First-principles data

[r²SCAN+rVV10 shifted to the HSE06 gap] HfSeS (C2/m): long-wavelength refractive index = 2.90, high-frequency dielectric constant = 8.39, optical constant n at 589 nm = 3.44, long-wavelength birefringence = 0.497, birefringence at 589 nm = 0.840, photon energy at which the direct absorption coefficient reaches 1 μm⁻¹ = 1.58 eV [lab value: HfSeS (CdI2 type, P-3m1): electronic permittivity = 9.8 (in the basal plane, 298 K, infrared reflectance)]